Simulation summary

Task: estimate the PBEsol result for ordered Sc0.25In0.5Ga0.25N (Cm, #8) (biaxially strained by -1.5% in the (001) plane).
Answer: electron effective mass m* 0.15 m0

Task: estimate the PW91 result for lithium bismuthide (Li3Bi) (P63/mmc, #194) (-2.4% axial strain in the [0001] direction).
Answer: electron effective mass m* 0.28 m0